Computed values

Q: What does DFT (r2SCAN) give for wurtzite-type Al0.75Sc0.25N with magnesium substituted on 8.33% and hafnium on 8.33% of the cation sites (fully relaxed, single Al28Sc12Hf4Mg4N48 SQS, single domain) (remark: not checked against measurements)?
A: The elastic constant C11 is 295 GPa, the elastic constant C12 is 143 GPa, the elastic constant C13 is 130 GPa, the elastic constant C33 is 194 GPa and the elastic constant C44 is 100 GPa.

Task: estimate the hybrid DFT (HSE06) result for wurtzite Al0.83Sc0.17N doped with 8.33% La on the cation sites (fully relaxed, single Al36Sc8La4N48 SQS, single domain) (remark: not checked against measurements).
Answer: elastic constant C11 288 GPa, elastic constant C12 141 GPa, elastic constant C13 116 GPa, elastic constant C33 253 GPa and elastic constant C44 87 GPa

Q: What does DFT (r2SCAN) give for wurtzite AlN with Zr on 6.25% of the cation sites and compensating vacancies on 2.08% of the cation sites ((0001) film at +2% biaxial strain, one quasi-random Al44Zr3N48 cell, single domain) (remark: not checked against measurements)?
A: The elastic constant C11 is 337 GPa, the elastic constant C12 is 115 GPa, the elastic constant C13 is 108 GPa, the elastic constant C33 is 267 GPa and the elastic constant C44 is 122 GPa.

Q: What does DFT-PBEsol give for wurtzite-type GaN with magnesium substituted on 16.7% and germanium on 16.7% of the cation sites (fully relaxed, single Ga32Mg8Ge8N48 SQS, single domain) (remark: not checked against measurements)?
A: The elastic constant C11 is 309 GPa, the elastic constant C12 is 118 GPa, the elastic constant C13 is 90 GPa, the elastic constant C33 is 329 GPa and the elastic constant C44 is 83 GPa.

Q: What does DFT-PBEsol give for polar Pca2₁ Hf0.5Zr0.5O2 containing Sc on 6.25% of cation sites together with compensating O-site vacancies on 1.56% of O sites (biaxially strained (-1%) (111) film, one Hf15Zr15Sc2O63 special quasi-random supercell, monodomain state, direction 1 the long axis and direction 3 the polar axis, with P measured from fluorite) (remark: not checked against measurements)?
A: The elastic constant C11 is 388 GPa, the elastic constant C22 is 384 GPa, the elastic constant C33 is 383 GPa, the elastic constant C23 is 134 GPa, the elastic constant C13 is 127 GPa and the elastic constant C12 is 162 GPa.

Q: What does DFT (LDA) give for the polar o-phase of HfO2 (Pca2₁) ((011) film, 0% biaxial strain, single domain, axis 1 = long axis, axis 3 ∥ P (fluorite reference)) (remark: not checked against measurements)?
A: The elastic constant C11 is 434 GPa, the elastic constant C22 is 420 GPa, the elastic constant C33 is 404 GPa, the elastic constant C23 is 141 GPa, the elastic constant C13 is 136 GPa and the elastic constant C12 is 174 GPa.

Task: estimate the DFT-PBEsol result for polar orthorhombic (Pca21) Hf0.5Zr0.5O2 with Gd on 12.5% of the cation sites and Ta on 12.5% of the cation sites (stress-free, one quasi-random Hf12Zr12Gd4Ta4O64 cell, single domain, axis 1 the long one and 3 along the polarization as counted from fluorite) (remark: not checked against measurements).
Answer: elastic constant C11 336 GPa, elastic constant C22 367 GPa, elastic constant C33 346 GPa, elastic constant C23 123 GPa, elastic constant C13 105 GPa and elastic constant C12 137 GPa

Task: estimate the hybrid DFT (HSE06) result for wurtzite AlN doped with Zr (12.5% of cation sites), charge-compensated by cation vacancies (4.17% of cation sites) (fully relaxed, single Al40Zr6N48 SQS, single domain) (remark: not checked against measurements).
Answer: elastic constant C11 336 GPa, elastic constant C12 141 GPa, elastic constant C13 113 GPa, elastic constant C33 264 GPa and elastic constant C44 107 GPa

Task: estimate the DFT-PBEsol result for wurtzite GaN doped with 33.3% Gd on the cation sites (fully relaxed, single Ga32Gd16N48 SQS, single domain) (remark: not checked against measurements).
Answer: elastic constant C11 217 GPa, elastic constant C12 117 GPa, elastic constant C13 112 GPa, elastic constant C33 210 GPa and elastic constant C44 55 GPa

Q: What does DFT (r2SCAN) give for polar orthorhombic (Pca21) ZrO2 with Y on 6.25% of the cation sites and Nb on 6.25% of the cation sites ((001) film at 0% biaxial strain, one quasi-random Zr28Y2Nb2O64 cell, single domain, axis 1 the long one and 3 along the polarization as counted from fluorite) (remark: not checked against measurements)?
A: The elastic constant C11 is 331 GPa, the elastic constant C22 is 376 GPa, the elastic constant C33 is 370 GPa, the elastic constant C23 is 122 GPa, the elastic constant C13 is 96 GPa and the elastic constant C12 is 126 GPa.

Task: estimate the hybrid DFT (HSE06) result for polar Pca2₁ Hf0.5Zr0.5O2 containing Mn on 3.12% of cation sites together with compensating O-site vacancies on 1.56% of O sites (at zero stress, single quasirandom Zr16Hf15MnO63 supercell without domain walls, tensor axes: 1 long axis, 3 along P (P = 0 in fluorite)) (remark: not checked against measurements).
Answer: elastic constant C11 352 GPa, elastic constant C22 397 GPa, elastic constant C33 398 GPa, elastic constant C23 130 GPa, elastic constant C13 104 GPa and elastic constant C12 135 GPa

Task: estimate the DFT (r2SCAN) result for wurtzite-type GaN with zinc substituted on 12.5% and hafnium on 12.5% of the cation sites (fully relaxed, single Ga36Zn6Hf6N48 SQS, single domain) (remark: not checked against measurements).
Answer: elastic constant C11 311 GPa, elastic constant C12 134 GPa, elastic constant C13 111 GPa, elastic constant C33 292 GPa and elastic constant C44 82 GPa

Task: estimate the r2SCAN+rVV10 result for polar orthorhombic (Pca21) Hf0.5Zr0.5O2 with Ge on 6.25% of the cation sites ((111) film at 0% biaxial strain, one quasi-random Hf15Zr15Ge2O64 cell, single domain, axis 1 the long one and 3 along the polarization as counted from fluorite) (remark: not checked against measurements).
Answer: elastic constant C11 314 GPa, elastic constant C22 385 GPa, elastic constant C33 388 GPa, elastic constant C23 133 GPa, elastic constant C13 95 GPa and elastic constant C12 122 GPa

Task: estimate the r2SCAN+rVV10 result for polar o-phase (Pca21) HfO2 containing uncompensated O vacancies at a site concentration of 1.56% (0 GPa, relaxed Hf32O63 supercell, single domain, 1-axis on the long axis, 3-axis on the polarization vector as defined from cubic fluorite) (remark: not checked against measurements).
Answer: elastic constant C11 409 GPa, elastic constant C22 412 GPa, elastic constant C33 392 GPa, elastic constant C23 132 GPa, elastic constant C13 120 GPa and elastic constant C12 159 GPa

Q: What does DFT-PBEsol give for wurtzite-type GaN with magnesium substituted on 8.33% and hafnium on 8.33% of the cation sites ((0001) growth plane, +2% biaxial strain, one quasi-random Ga40Mg4Hf4N48 simulation cell, free of domain walls) (remark: not checked against measurements)?
A: The elastic constant C11 is 278 GPa, the elastic constant C12 is 104 GPa, the elastic constant C13 is 94 GPa, the elastic constant C33 is 269 GPa and the elastic constant C44 is 86 GPa.

Task: estimate the DFT-PBEsol result for polar orthorhombic (Pca21) Hf0.5Zr0.5O2 with Sr on 3.12% of the cation sites and compensating vacancies on 1.56% of the O sites ((001) film at -2% biaxial strain, one quasi-random Zr16Hf15SrO63 cell, single domain, axis 1 the long one and 3 along the polarization as counted from fluorite) (remark: not checked against measurements).
Answer: elastic constant C11 419 GPa, elastic constant C22 366 GPa, elastic constant C33 388 GPa, elastic constant C23 138 GPa, elastic constant C13 138 GPa and elastic constant C12 186 GPa